Simulation summary

Calculations on Co$_5$Si (cobalt silicide) [#10] with PBEsol+SOC yield a net magnetization of 1.03 μB per atom.
Calculations on ZrGe$_2$C$_3$ [#44] with PET-OMat-S (machine-learned potential) yield an atomic volume of 13.7 Å³/atom.
With PET-OMAD-S (machine-learned potential), we obtain for LaZrSi$_3$ (lanthanum zirconium silicide) [#194] an incompressibility of 99 GPa.
With MS2, we obtain for ZrRuSi2 [R-3m] an atomic volume of 15.6 Å³/atom.